DFT results

Q: What does PBE+D3(BJ) give for stannic chloride in I4/mmm, no. 139?
A: The mass per unit volume is 3.200 g/cm³, the mean nearest-neighbor separation is 2.425 Å, the a-axis length is 5.175 Å, the length of lattice vector c is 10.10 Å and the average distance from the Cl site to its first coordination shell is 2.497 Å.